{"formula": "Ca3AlN3", "sg": "Pnma", "xc": "HSE06", "theoretical smallest valence-to-conduction band separation at the same k-point [eV]": 3.20}
{"formula": "Hf2Br6Cl", "sg": "P-1", "xc": "HSE06", "theoretical smallest valence-to-conduction band separation at the same k-point [eV]": 1.12}